Simulation summary

r2SCAN+rVV10 gives the etch step (*O)3SiF + HF(g) + NH3(g) → (*O)2SiF2 + *OH + NH3(g) (HF breaking the Si-O back bond, with NH3 as the proton's relay) on a-SiO2 with 4.1 OH/nm² (at a site where one Si atom starts bonded to F at 1.59, O at 1.60, O at 1.63, O at 1.63 Å, 1.45 nm² cell) (remark: one patch of a glass that a learned potential made; one site of one small amorphous model; the reference surface relaxed to a lower form; the surface is metastable, as it has a lower form) a ZPVE correction to the activation barrier from the adsorbed state of -0.05 eV, a zero-point contribution to the energy of the transition state above the separated reactants of 0.16 eV and a ZPE(separated products) − ZPE(separated reactants) of 0.09 eV.